Calculated properties

crystal & system & functional & remark & result \\
\hline
amorphous Al2O3 with 7.2 OH per nm² & reaction O-H* + MoO2Cl2 → O-MoO2Cl* + HCl at a full inhibitor layer of methanethiol (bound by MeSH + OH* → CH3S* + H2O; 4.5 per nm²), less one molecule per cell,, 1.11 nm² cell & r2SCAN+rVV10 & an unconfirmed saddle; one patch of a glass that a learned potential made; the slab has a lower form & net Bader charge of the reacting O atom at the TS -1.35 e; net Bader charge of the reacting H atom at the TS 0.61 e; net Bader charge of the reacting Mo atom at the TS 2.51 e; net Bader charge of the reacting Cl atom at the TS -0.66 e \\
methylated amorphous SiO$_{2}$ with 2.8 Si-CH$_{3}$/nm² and 1.4 OH/nm² (model of SiOCH) & reaction O-H* + Ru(tmm)(CO)3 → O-Ru(CO)3(tmm·H)* (Ru(tmm)(CO)3 = tricarbonyl(trimethylenemethane)ruthenium), 1.45 nm² cell & r2SCAN+rVV10 & one patch of a glass that a learned potential made; the saddle may be that of another motion; the slab may have a lower form & net Bader charge of the reacting O atom at the TS -1.48 e; net Bader charge of the reacting H atom at the TS 0.59 e; net Bader charge of the reacting Ru atom at the TS 0.95 e; net Bader charge of the reacting C atom at the TS -0.17 e \\
monoclinic HfO$_{2}$(-111) ALD starting surface with 2.3 terminal hydroxyls and 2.3 bridging hydroxyls (OH) per nm² & reaction O-H* + (O)2Hf(NMe2)2* → (O)3Hf(NMe2)* + HNMe2 (later ligand exchange; following O-H* + Hf(NMe2)4 → O-Hf(NMe2)3* + HNMe2 and then O-H* + O-Hf(NMe2)3* → (O)2Hf(NMe2)2* + HNMe2; the grafted Hf is bonded to four O of the surface), 1.31 nm² cell & r2SCAN+rVV10 & - & net Bader charge of the reacting O atom at the saddle point -1.34 e; net Bader charge of the reacting H atom at the saddle point 0.56 e; net Bader charge of the reacting Hf atom at the saddle point 2.56 e; net Bader charge of the reacting N atom at the saddle point -1.25 e \\